r2SCAN gives hcp-Os symmetric tilt GB, GB plane (20$\bar{2}$1), tilt axis [1$\bar{2}$10] a distance from the centre of the largest interstitial void to the nearest atomic nucleus of 2.06 Å. r2SCAN gives the Σ57 (227)[1-10] symmetric tilt grain boundary in fcc Cu (remark: a lower structure may exist) a distance from the centre of the largest interstitial void to the nearest atomic nucleus of 1.92 Å. r2SCAN gives the (210) TB in monoclinic ZrO$_{2}$ a distance from the centre of the largest interstitial void to the nearest atomic nucleus of 2.17 Å. r2SCAN gives the Sigma 25 (534)[11$\bar{2}$] symmetric tilt CSL boundary in Nb (BCC) (remark: may depend on the cell's size) a distance from the centre of the largest interstitial void to the nearest atomic nucleus of 2.07 Å.